Simulation summary

formula & system & theory & remark & shortest S-Cu distance [Å] & Bader charge of the S solute [e] & expansion normal to the boundary, relative to the clean one [Å] \\
\hline
S at the Σ7 (111) twist grain boundary in fcc Cu & occupying Cu lattice sites, 2.58 solutes per nm² & r2SCAN & the solute changed the boundary's structure & 2.34 & -0.76 & 0.03 \\